First-principles data

rhombohedral ZnSiN2 [R3m, #160] | PET-MAD-S 1.6 (machine-learned potential) | shear modulus (VRH average): 99.22 GPa | VRH Young's modulus: 252.7 GPa | single-crystal elastic constant C11: 348.7 GPa | single-crystal elastic constant C12: 113.4 GPa | single-crystal elastic constant C13: 95.03 GPa | single-crystal elastic constant C33: 368.7 GPa
Ba3Sc2O6 [I4/mmm] | PET-MAD-S 1.6 (machine-learned potential) | shear modulus (VRH average): 49.09 GPa | VRH Young's modulus: 126.0 GPa | single-crystal elastic constant C11: 150.4 GPa | single-crystal elastic constant C12: 87.89 GPa | single-crystal elastic constant C13: 58.21 GPa | single-crystal elastic constant C33: 164.3 GPa
orthorhombic Cu2CaSi2 [Fmmm, #69] | PET-OMAD-S (machine-learned potential) | shear modulus (VRH average): 61.80 GPa | VRH Young's modulus: 152.6 GPa | highest Γ-point phonon frequency of the simulation cell: 434.0 1/cm | Poisson's ratio ν_H in the Hill approximation: 0.235 | longitudinal wave velocity of the polycrystalline aggregate: 6.144 km s⁻¹ | speed of sound (shear waves, polycrystal): 3.618 km s⁻¹
orthorhombic CuPtPS2 [Cmc21, #36] | PET-OMat-S (machine-learned potential) | shear modulus (VRH average): 52.87 GPa | VRH Young's modulus: 137.1 GPa | Poisson's ratio ν_H in the Hill approximation: 0.297 | longitudinal wave velocity of the polycrystalline aggregate: 5.130 km s⁻¹ | speed of sound (shear waves, polycrystal): 2.757 km s⁻¹ | elastic Debye temperature θ_D: 357.2 K
orthorhombic Y2S2Se [Immm, #71] | PET-OMat-S+D3(BJ) (machine-learned potential) | shear modulus (VRH average): 24.33 GPa | VRH Young's modulus: 63.46 GPa | Poisson's ratio ν_H in the Hill approximation: 0.304 | longitudinal wave velocity of the polycrystalline aggregate: 4.653 km s⁻¹ | speed of sound (shear waves, polycrystal): 2.469 km s⁻¹ | elastic Debye temperature θ_D: 274.9 K
orthorhombic PtMgH4 [Immm, #71] | SevenNet-0 (machine-learned potential) (remark: doubtful: it relaxed to a cell whose proportions differ from the given one's by over 8%) | shear modulus (VRH average): 13.63 GPa | VRH Young's modulus: 36.18 GPa | Poisson's ratio ν_H in the Hill approximation: 0.327 | longitudinal wave velocity of the polycrystalline aggregate: 3.120 km s⁻¹ | speed of sound (shear waves, polycrystal): 1.580 km s⁻¹ | elastic Debye temperature θ_D: 234.8 K
cubic In3AlTe4 [Pm-3m, #221] | PET-OMAD-S (machine-learned potential) | shear modulus (VRH average): 19.25 GPa | VRH Young's modulus: 50.85 GPa | highest Γ-point phonon frequency of the simulation cell: 129.0 1/cm | mixing energy relative to InTe and AlTe in the Fm-3m structure: 25.40 meV per atom | Poisson's ratio ν_H in the Hill approximation: 0.321 | longitudinal wave velocity of the polycrystalline aggregate: 3.338 km s⁻¹
HfZr2TaN4 [P2/m] | PET-OMat-S (machine-learned potential) | shear modulus (VRH average): 119.8 GPa | VRH Young's modulus: 312.0 GPa | Poisson's ratio ν_H in the Hill approximation: 0.302 | longitudinal wave velocity of the polycrystalline aggregate: 6.295 km s⁻¹ | speed of sound (shear waves, polycrystal): 3.351 km s⁻¹ | elastic Debye temperature θ_D: 492.0 K